First-principles data

At the DFT (PBE) level, a Ge substitutional on In in InAlS$_{3}$ (space group R32) (substituted fraction x = 1/6) shows a ΔE$_{sub}$ of 1.23 eV. According to DFT (PBEsol), a F substitutional on N (next to 3 Ti and 3 Zr) in HfZrTiN$_{3}$ (space group P3m1) (substituted fraction x = 1/12) has a ΔE$_{sub}$ of 0.23 eV. At the DFT (PBEsol) level, an Al substitutional on Sn in SnSi$_{5}$C$_{6}$ (space group P3m1) (substituted fraction x = 1/4) (remark: doubtful) shows a ΔE$_{sub}$ of -2.19 eV. At the DFT (PBEsol) level, a Ni substitutional on Ti in cubic perovskite SrTiO$_{3}$ (substituted fraction x = 1/8) (remark: doubtful: it includes the strain energy of another functional's geometry) shows a ΔE$_{sub}$ of 8.37 eV. According to r2SCAN meta-GGA, a W substitutional on Hf in HfZr$_{3}$CN$_{3}$ (space group Pmmm) (substituted fraction x = 1/4) (remark: doubtful) has a ΔE$_{sub}$ of 4.13 eV. At the r2SCAN+rVV10 level, Ge substituting for Al (site 1 of 3) in GaAl2P3 (space group C222) (1 in 8) (remark: doubtful: it includes the strain energy of another functional's geometry) shows a ΔE$_{sub}$ of 2.24 eV. At the WC level, a Pd substitutional on Li in LiVO$_{2}$ (space group P4/mmm) (substituted fraction x = 1/8) (remark: doubtful: it includes the strain energy of another functional's geometry) shows a ΔE$_{sub}$ of 6.52 eV. At the PET-OMAD-S (machine-learned potential) level, a Si substitutional on P (next to 4 Ga) in Ga$_{5}$AlP$_{6}$ (space group C222) (substituted fraction x = 1/12) shows a ΔE$_{sub}$ of 1.62 eV. According to DFT (PBE), a Hf substitutional on Ta in TiTaCo$_{6}$ (space group P4/mmm) (substituted fraction x = 1/4) (remark: doubtful: it includes the strain energy of another functional's geometry) has a ΔE$_{sub}$ of 0.28 eV. At the PET-OMAD-S (machine-learned potential) level, a Sb substitutional on Te in PbSnSeTe (space group R3m) (substituted fraction x = 1/7) shows a ΔE$_{sub}$ of 0.84 eV. At the DFT (PBEsol) level, Au substituting for Cd in CdHgSe2 (space group P3m1) (1 in 9) shows a ΔE$_{sub}$ of 1.87 eV. At the rev-vdW-DF2 level, a Se substitutional on As in GaInAsSb (space group R3m) (substituted fraction x = 1/7) (remark: doubtful: it includes the strain energy of another functional's geometry) shows a ΔE$_{sub}$ of -0.19 eV. According to PBE+D3, a Bi substitutional on Te in ordered SnS$_{1.5}$Te$_{0.5}$ (space group R$\bar{3}$m) (substituted fraction x = 1/4) has a ΔE$_{sub}$ of 0.89 eV. According to vdW-DF2, Sb substituting for Ti (site 2 of 2) in TiSiO4 (space group P2) (1 in 6) (remark: doubtful: it includes the strain energy of another functional's geometry) has a ΔE$_{sub}$ of 7.99 eV. At the DFT (PBE) level, a Sc substitutional on Nb (site 2 of 2) in NbSiC$_{2}$ (space group P3m1) (substituted fraction x = 1/8) shows a ΔE$_{sub}$ of -0.03 eV. According to PBE+D3, a Sb substitutional on Se (site 1 of 3) in ordered GeS$_{0.5}$Se$_{1.5}$ (space group P3m1) (substituted fraction x = 1/12) has a ΔE$_{sub}$ of 0.14 eV.